First-principles data

Q: What does PBE give for cubic perovskite lead metastannate (#221) (remark: doubtful)?
A: The hole mass (harmonic mean over directions) is 1.496 m_e.

Q: What does PBE give for GeSi3C3Sn (P3m1) (-1.2% biaxial strain in the (11-20) plane)?
A: The density of states within about 0.2 eV of the Fermi level is 0.145 states/eV per atom, the energy relative to the unstrained cell is 4.209 meV/atom and the mean in-plane stress, positive in tension is -3.711 GPa.

Q: What does PET-MAD-S 1.6 (machine-learned potential) give for TiNbN₂ (#12) (+0.75% uniaxial strain along [010])?
A: The energy relative to the unstrained cell is 0.480 meV/atom and the uniaxial stress, positive in tension is 2.091 GPa.

Task: estimate the PBE result for SrTb2Fe6As6 (Immm).
Answer: volume 16.4 Å³ per atom